Calculated properties

aluminium tantalate (I4_1md, #109)
functional: r2SCAN meta-GGA
pressure coefficient of the highest zone-center phonon frequency: 4.71 cm⁻¹ per GPa
mode Grüneisen parameter of the highest-frequency zone-center phonon: 1.25
pressure derivative of the highest Raman-active phonon frequency: 4.71 cm⁻¹ per GPa
γ_min for Γ-point modes with ω > 50 cm⁻¹: -4.05
bulk modulus under hydrostatic pressure: 236 GPa
maximum zone-center phonon frequency without the nonanalytic correction: 891 cm^-1

As3LiSi2 (Cc, #9)
functional: r2SCAN meta-GGA
enthalpy of formation: -0.3 eV per atom

Rb2GeI2Br2 (Fmm2)
functional: r2SCAN+rVV10
enthalpy of formation: -1.3 eV per atom

iodine chloride (P2_1/c, #14)
functional: r2SCAN+D4
enthalpy of formation: -0.2 eV per atom
lab value: formation enthalpy = -35 kJ/mol (monoclinic)

OsThZn (Imma, #74)
functional: r2SCAN+rVV10
ρ: 14.52 g cm⁻³
formation energy with respect to competing phases: 70 meV/atom
crystal binding energy relative to isolated atoms: 5.79 eV per atom
total DOS at the Fermi energy: 0.54 per eV per atom

HgBr2 (P-3m1)
functional: r2SCAN+rVV10
hole effective mass in the heaviest direction: 2.23 m₀
vertical energy spacing from the valence band edge to the next band below: 0.00 eV
smallest splitting between the lowest and next conduction bands near the conduction band minimum: 3.53 eV
smallest separation ΔE_min to the next band for near-edge hole states: 0.00 eV
electron effective mass averaged in the layer plane: 0.27 m₀

β-As2Te3 (R-3m)
functional: HSE06 hybrid DFT
calculated direct gap Eg^dir: 0.56 eV
lab value: As2Te3 (monoclinic, C2/m): band gap = 1.0 eV (0 K)

GaNbO6Sr2 (R-3, #148)
functional: r2SCAN meta-GGA
V/N: 12 Å³ per atom

Cr2N3Nb (P-6m2, #187)
functional: r2SCAN meta-GGA
largest atomic magnetic moment: 2.26 Bohr magnetons
magnetisation μ0M: 0.00 T
FM stabilisation energy against the most favourable competing order: -238 meV per magnetic atom

SiP3 (Im-3)
functional: r2SCAN meta-GGA
V/N: 17 Å³ per atom

Pt3CdIn5 (P3m1)
functional: r2SCAN meta-GGA
V/N: 22 Å³ per atom

BeLi4N2 (Immm, #71)
functional: optB86b-vdW
V/N: 12 Å³ per atom

silver(I,III) oxide (P4_2/mmc, #131)
functional: HSE06 hybrid DFT
enthalpy of formation: 0.2 eV per atom
lab value: Ag2O2 (P21/c): formation enthalpy = -24.7 kJ/mol (298 K)

Br2Cl2Na2V (Cmmm, #65)
functional: r2SCAN+U+rVV10
V/N: 25 Å³ per atom

BrClRb (I4/mmm, #139)
functional: HSE06 hybrid DFT
calculated direct gap Eg^dir: 3.32 eV

kesterite Cu2GeHgS4
functional: r2SCAN meta-GGA
ρ: 5.50 g cm⁻³
crystal binding energy relative to isolated atoms: 3.34 eV per atom
lab value: Cu2GeHgS4 (stannite, I-42m): density = 5.53 g/cm³ (300 K, X-ray)